Computed values

compound  symmetry  method  result
Zr3Ru3Ge2Si  P-62m  r2SCAN  bulk modulus 195 GPa
AlBBeO7Y2  #4  r2SCAN  m_h at 2° to the (100) plane normal 3.0 m_e; effective hole mass parallel to b 7.9 m_e; hole effective mass at 2° from the c axis 10 m_e